First-principles data

| Compound | Space group | Case | Functional | Result |
|---|---|---|---|---|
| Ni | Fm-3m | Zn substituting for Ni, 12.5% Zn | LDA | density of states within about 0.4 eV of the Fermi energy 1.312 states/eV per atom; DOS spin polarization near E_F -37.03 %; cell spin magnetic moment 2.904 Bohr magnetons; largest local spin magnetic moment μ_spin 0.420 Bohr magnetons |
| dyscrasite (Ag₃Sb) | #25 | Zn on the Ag site (site 2 of 3), biaxial ε_∥ = -0.5% on (001), 16.7% Zn | PBEsol | density of states within about 0.4 eV of the Fermi energy 0.283 states/eV per atom |